Computed values

[r2SCAN+SOC] Pd2AuZn6 [P-62m]: theoretical bandgap = 0.0 eV
[HSE06+D3(BJ)] Hf₂SnSSe₅ [#8], +2% uniaxial deformation along [010]: theoretical bandgap = 0.4 eV
[HSE06] K2NiF4-type Ca2SiO4 [I4/mmm], -1% biaxial strain in the (100) plane: theoretical bandgap = 6.2 eV
[vdW-DF3-opt1] BaSrZr₂O₆ [#146]: theoretical bandgap = 4.6 eV
[LC-ωPBE] SrCa3S4 [P4/mmm]: theoretical bandgap = 8.4 eV
[HSE06] PbMgSSe [C2/m]: theoretical bandgap = 2.3 eV
[r2SCAN] Na2Li2SnO4 [C2/m]: theoretical bandgap = 2.8 eV
[HSE06+D3(BJ)] SbP₃O₄F₄ [#1], in the unit cell of SbAs₃O₄F₄: theoretical bandgap = 4.6 eV
[LMBJ] w-BN [P63mc], +2.4% uniaxial strain along [1-100]: theoretical bandgap = 6.7 eV; vs lab value: unstrained BN (hexagonal, P63/mmc): band gap 6.0 eV
[PBEsol+SOC] NbRhSn half-Heusler, -0.75% uniaxial deformation along [111]: theoretical bandgap = 0.6 eV
[DD-r2SCANH] I₈BrCl₃ [#1], -2.25% isotropic strain within the (100) plane: theoretical bandgap = 2.6 eV
[PBEsol0] SrCu₂Te₂ [#139]: theoretical bandgap = 1.7 eV